formula	system	method	remark	segregation energy from the sixth atomic layer to an adatom's place (negative if favourable) [eV]	segregation energy from the sixth atomic layer to the top atomic layer (a site that bears an adatom) (negative if favourable) [eV]	segregation energy from the sixth atomic layer to the top atomic layer (a threefold site) (negative if favourable) [eV]	subsurface segregation energy from layer 6 to layer 2, negative if favored [eV]	segregation energy from the sixth atomic layer to the third atomic layer, negative if favourable [eV]
clean Ge(111) 2×2 surface with Ge adatoms	neutral B atom on Ge's site, surface supercell of 1.66 nm²	r2SCAN+rVV10	this method missed its lab check	1.22	0.78	0.24	-0.22	-0.18